Simulation summary

| crystal | symmetry | system | functional | remark | result |
|---|---|---|---|---|---|
| tetragonal HfN5Nb2Ta2 | I4mm | -0.8% isotropic strain within the (001) plane | MACE-MPA-0 (machine-learned potential) | - | energy relative to the unstrained cell 2.713 meV/atom; mean in-plane stress, positive in tension -4.991 GPa |
| orthorhombic Ge2NbSi2Ti3 | Pmm2 | +0.8% isotropic strain within the (001) plane | PET-MAD-S 1.6 (machine-learned potential) | - | energy relative to the unstrained cell 1.079 meV/atom; mean in-plane stress, positive in tension 1.415 GPa |
| tetragonal ordered GaSb0.5As0.5 | P-4m2 | -3% isotropic strain within the (100) plane | MACE-MPA-0 (machine-learned potential) | - | energy relative to the unstrained cell 16.67 meV/atom; mean in-plane stress, positive in tension -3.404 GPa |
| orthorhombic ordered Ba0.5Sr0.5HfO3 | Pmm2 | +3.6% strain applied along the [001] axis | PBE | doubtful | energy relative to the unstrained cell 11.51 meV/atom |
| monoclinic AgAlNa4Sn2 | C2/m | -1% strain applied along the [001] axis | PET-OMAD-S (machine-learned potential) | - | energy relative to the unstrained cell 0.299 meV/atom; uniaxial stress, positive in tension -0.386 GPa |
| monoclinic AlGa4N6Sc | Cm | -1.2% strain applied along the [001] axis | PET-MAD-S 1.6 (machine-learned potential) | - | energy relative to the unstrained cell 1.214 meV/atom; uniaxial stress, positive in tension -2.714 GPa |
| monoclinic ordered Sc0.5In0.25Al0.25N | P2/m | [100]–[010] shear strain: +1.8% | SevenNet-l3i5 (machine-learned potential) | - | energy relative to the unstrained cell 1.061 meV/atom; shear stress 1.681 GPa |
| LiBGeO4 | I-4 | +2.4% biaxial strain in the (001) plane, other dimensions held | r²SCAN+D3(BJ) | - | energy relative to the unstrained cell 7.333 meV/atom; mean in-plane stress, positive in tension 4.720 GPa |